DFT results

- amorphous InGaZnO$_4$ cooled from the melt at 3 K/ps, In atom (bonded to 5 O; 3.69 Å from the defect) at an O vacancy (charge +2; the missing O was bonded to 1 In, 1 Ga and 2 Zn; nearest metals Ga at 1.9 Å, In at 2.1 Å, Zn at 2.5 Å, Zn at 2.5 Å and In at 3.7 Å): r2SCAN (remark: such values missed their lab check, which had only other elements; a learned potential made the glass) quadrupole coupling constant C_Q of ¹¹⁵In 319 MHz, asymmetry parameter η of the electric field gradient tensor 0.76